a-SiO₂ with a surface OH coverage of 4.1 per nm², reaction RuCpEt(CO)2 → Ru(C5H5)Et(CO)* + CO (RuCpEt(CO)2 = dicarbonyl(cyclopentadienyl)(ethyl)ruthenium) at a full inhibitor layer of bis(dimethylamino)dimethylsilane (bound by SiMe2(NMe2)2 + H* → SiC4H12N* + C2H7N; 2.1 per nm²), 1.45 nm² cell, gas at 10 Pa / transition-state theory on ωB97M-V//r2SCAN+rVV10 (remark: not checked against measurements; from a constrained structure, not a true saddle; one patch of a glass that a learned potential made; the slab has a lower form; with estimated vibrations) / decadic logarithm of the rate coefficient in s⁻¹ for reaction out of the adsorbed state at 250 °C -9.7
2×1-reconstructed Si(100) with both atoms of each dimer terminated by one Cl apiece, reaction MoCl5 → MoCl4(Cl)* + Cl* (in which the surface's Si-Cl bond parts, with what it took from the surface in brackets), 1.18 nm² cell / r2SCAN+rVV10 / newly formed Cl-Si bond length in the product 2.06 Å
clean W(110), reaction Hf(NMe2)4 → C8H23HfN4* + H* (by C-H scission; Hf(NMe2)4 = tetrakis(dimethylamido)hafnium) at a full inhibitor layer of octylphosphonic acid (bound by OctPO3H2 → PC8H18O3* + ½ H2; 5.4 per nm²), 1.48 nm² cell / optB88-vdW//r2SCAN+rVV10 (remark: not checked against measurements; a surface atom is drawn up, over an unknown barrier; from a constrained structure, not a true saddle; its electronic state is in doubt) / transition-state level, with the zero of energy at the separated reactants 12.36 eV / activation barrier from the adsorbed state 13.19 eV / change in transition-state energy on inhibition, inhibited minus uninhibited, most favourable site on each surface 15.28 eV
aminated monoclinic HfO2(001), with 3.8 bridging NH2 and 3.8 bridging OH per nm², reaction N-H* + HfCl4 → N-HfCl3* + HCl, 1.06 nm² cell, gas at 10 Pa / transition-state theory on r2SCAN+rVV10 (remark: this method missed its lab check on sticking probabilities; the slab has a lower form; with estimated vibrations) / log10 of the net turnover frequency in s⁻¹ at 150 °C, neglecting competing reactions -3.0 / log10 of the net turnover frequency in s⁻¹ at 250 °C, neglecting competing reactions 0.0 / log10 of the net turnover frequency in s⁻¹ at 350 °C, neglecting competing reactions 2.0 / log10 of the net turnover frequency in s⁻¹ at 450 °C, neglecting competing reactions 3.4